compound & symmetry & case & method & remark & result \\
\hline
diamond (carbon) & - & Hf_C defect, charge +1, spin 1/2, about Cs symmetry, nucleus: C with 4 C at 1.51 to 1.55 Å, 2.22 Å from the atom with the most spin, mean of 2 alike & r²SCAN on HSE06 geometries & - & net spin on the atom (in its Voronoi cell) 0.034 electrons \\
HfSiO4 & I41/amd & Si on Hf's site next to a vacancy of Hf, charge -1, spin 1/2, about C1 symmetry, nucleus: Hf with 8 O at 2.10 to 2.26 Å, 4.55 Å from the atom with the most spin & PBEsol on HSE06 geometries & - & net spin on the atom (in its Voronoi cell) -0.001 electrons \\
aluminum nitride & - & (Ga_Al–V_N) defect complex, charge 0, spin 1/2, about C1 symmetry, nucleus: Ga with 3 N at 1.97 to 2.00 Å, part of the defect and with the most spin & DD-PBE0 on HSE06 geometries & - & net spin on the atom (in its Voronoi cell) 0.263 electrons \\
4H-silicon carbide & - & (Al_Si–Cl_C) defect complex, 4H polytype, charge +1, spin 1/2, on the hexagonal site of C and the hexagonal site of Si, about Cs symmetry, nucleus: Si with 4 C at 1.89 to 1.91 Å and 1 Si at 2.64 Å, 2.64 Å from the atom with the most spin & r²SCAN on HSE06 geometries & - & net spin on the atom (in its Voronoi cell) 0.051 electrons \\
monoclinic zirconium dioxide & - & (Ti_Zr–V_O) defect complex, charge +1, spin 1/2, on the O site with 3 Zr at a mean 2.09 Å, about C1 symmetry, nucleus: Zr with 7 O at 2.07 to 2.31 Å, 3.34 Å from the atom with the most spin & PBEsol on HSE06 geometries & - & net spin on the atom (in its Voronoi cell) 0.007 electrons \\
gallium arsenide & - & (O_As–Si_As) defect complex, charge -1, spin 1/2, about C1 symmetry, nucleus: As with 4 Ga at 2.44 to 2.47 Å, 2.47 Å from the atom with the most spin & DD-PBE0 on HSE06 geometries & this charge is never the stable one & net spin on the atom (in its Voronoi cell) 0.051 electrons \\
monoclinic hafnia & - & vanadium substitutional on Hf, charge +2, spin 1/2, about C1 symmetry, nucleus: V with 6 O at 1.73 to 2.25 Å, part of the defect, 2.85 Å from the atom with the most spin & DD-PBE0 on HSE06 geometries & a lower, rearranged state exists & net spin on the atom (in its Voronoi cell) -0.019 electrons \\
ordered Hf0.5Zr0.5O2 & Pc, #7 & (F_O–Ti_Hf) defect complex, polar orthorhombic phase, Hf and Zr in alternate (001) planes, charge 0, spin 1/2, on the O site with 2 Hf and 1 Zr at a mean 2.11 Å, about C1 symmetry, nucleus: Ti with 6 O at 2.02 to 2.43 Å and 1 F at 2.15 Å, part of the defect and with the most spin & DD-PBE0 on HSE06 geometries & - & net spin on the atom (in its Voronoi cell) 0.901 electrons \\
beta-silicon nitride & P6_3/m, #176 & Cd_Si defect, charge -1, spin 1/2, about Cs symmetry, nucleus: Cd with 4 N at 2.04 to 2.14 Å, part of the defect, 2.14 Å from the atom with the most spin & PBEsol on HSE06 geometries & - & net spin on the atom (in its Voronoi cell) 0.011 electrons \\
silicon & - & (Ge_Si–Te_Si) defect complex, charge +1, spin 1/2, about C3v symmetry, nucleus: Si with 4 Si at 2.35 to 2.36 Å, 5.73 Å from the atom with the most spin, mean of 3 alike & PBEsol on HSE06 geometries & probably depends on the cell's size; sensitive to the k-mesh & net spin on the atom (in its Voronoi cell) 0.005 electrons \\
zirconium silicate & I4_1/amd, #141 & (V_O–V_Si) defect complex, charge -1, spin 1/2, about C1 symmetry, nucleus: Si with 4 O at 1.62 to 1.63 Å, 3.74 Å from the atom with the most spin & HSE06 & this charge is never the stable one & net spin on the atom (in its Voronoi cell) 0.009 electrons; net s spin on the atom (in its PAW sphere) 0.003 electrons; net p spin on the atom (in its PAW sphere) 0.006 electrons; net d spin on the atom (in its PAW sphere) 0.003 electrons \\
gallium phosphide & - & (Cd_Ga–Mg_Ga) defect complex, charge -1, spin 1/2, about Cs symmetry, nucleus: P with 2 Ga at 2.30 to 2.31 Å, 1 Mg at 2.49 Å and 1 Cd at 2.52 Å, with the most spin & PBEsol on HSE06 geometries & - & net spin on the atom (in its Voronoi cell) 0.213 electrons \\
anatase titanium dioxide & I4_1/amd, #141 & Cr_Ti defect, charge 0, spin 1, about C2v symmetry, nucleus: Ti with 6 O at 1.86 to 2.04 Å, 3.02 Å from the atom with the most spin, mean of 2 alike & r²SCAN on HSE06 geometries & - & net spin on the atom (in its Voronoi cell) 0.013 electrons \\
zinc-blende SiGe & F-43m & Se on Si's site, an ordered alloy, charge +1, spin 1/2, about Td symmetry, nucleus: Ge with 4 Si at 2.40 Å, 3.93 Å from the atom with the most spin, mean of 12 alike & PBEsol on HSE06 geometries & - & net spin on the atom (in its Voronoi cell) 0.003 electrons \\
MgO & Fm-3m & Al on Mg's site next to B on Mg's site, charge +1, spin 1/2, about Cs symmetry, nucleus: Al with 6 O at 1.91 to 2.07 Å, part of the defect, 3.5 Å from the atom with the most spin & r²SCAN on HSE06 geometries & - & net spin on the atom (in its Voronoi cell) -0.001 electrons \\
zinc oxide & - & (Ag_Zn–Na_Zn) defect complex, charge 0, spin 1, about Cs symmetry, nucleus: Ag with 4 O at 2.06 to 2.13 Å, part of the defect and with the most spin & PBEsol on HSE06 geometries & - & net spin on the atom (in its Voronoi cell) 0.502 electrons \\
alpha-quartz germania & - & (Hf_Ge–N_O) defect complex, charge +1, spin 1, about C1 symmetry, nucleus: Hf with 4 O at 1.90 to 2.27 Å and 1 N at 2.35 Å, part of the defect, 2.35 Å from the atom with the most spin & PBEsol on HSE06 geometries & - & net spin on the atom (in its Voronoi cell) -0.018 electrons \\
gallium nitride & - & Rh_i defect, charge +1, spin 1, about C3v symmetry, nucleus: Rh with 6 N at 2.22 to 2.43 Å and 6 Ga at 2.29 to 2.61 Å, part of the defect and with the most spin & DD-PBE0 on HSE06 geometries & - & net spin on the atom (in its Voronoi cell) 1.375 electrons \\
α-quartz silica & P3_221, #154 & (C_Si–K_i) defect complex, charge 0, spin 1/2, about C1 symmetry, nucleus: Si with 4 O at 1.60 to 1.64 Å, 2.67 Å from the atom with the most spin & r²SCAN on HSE06 geometries & - & net spin on the atom (in its Voronoi cell) 0.004 electrons \\
C-type yttria & - & (Zr_Y–Zr_Y) defect complex, charge -1, spin 1/2, on the Y site with 6 O at a mean 2.28 Å and the Y site with 6 O at a mean 2.28 Å, about C1 symmetry, nucleus: Zr with 6 O at 2.10 to 2.81 Å, part of the defect, 3.49 Å from the atom with the most spin & PBEsol on HSE06 geometries & - & net spin on the atom (in its Voronoi cell) 0.013 electrons \\
IGZO & P2/m, #10 & (Li_Zn–F_i) defect complex, Ga and Zn ordered in rows, charge -1, spin 1/2, about C1 symmetry, nucleus: F with 1 Li at 1.80 Å, 1 Ga at 1.87 Å and 1 Zn at 2.13 Å, part of the defect, 2.19 Å from the atom with the most spin & PBEsol on HSE06 geometries & - & net spin on the atom (in its Voronoi cell) 0.083 electrons \\
BN & F-43m & Cu on B's site, charge +1, spin 3/2, about Td symmetry, nucleus: B with 4 N at 1.54 to 1.57 Å, 2.61 Å from the atom with the most spin, mean of 12 alike & HSE06 & - & net spin on the atom (in its Voronoi cell) -0.001 electrons; net s spin on the atom (in its PAW sphere) -0.002 electrons; net p spin on the atom (in its PAW sphere) -0.005 electrons \\